[Ga(C$_{2}$H$_{8}$N$_{2}$)$_{2}$(H$_{2}$O)$_{2}$]³⁺ dissolved in water, octahedral, singlet, ligand bound by 4 amine N; ligand, in any protonation state: ethylenediamine | ωB97M-V/SMD//B3LYP-D4 with 12 explicit outer waters | net intrinsic atomic orbital charge of the outer-sphere water molecules: 0.49 e
[PdCl(H$_{2}$O)$_{3}$]⁺ cation in water, square planar, singlet | ωB97M-V/SMD//B3LYP-D4 with 12 explicit outer waters | net intrinsic atomic orbital charge of the outer-sphere water molecules: 0.44 e